[harmonic transition-state theory on rev-vdW-DF2] loss of one F atom from adsorbed RuOF4 to the Ru(0001) surface, leaving RuOF3* and F*, at a silicon precoverage of 11.8 atoms per nm², surface cell area 1.02 nm² (remark: this method missed its lab check on clean surfaces' barriers; the layer has a lower arrangement that the search missed; the surface itself rearranges; may be too fast, as any rise to the separated fragments isn't counted; further bonds break past the saddle): base-10 logarithm of the reactive sticking coefficient at 300 °C = 0.0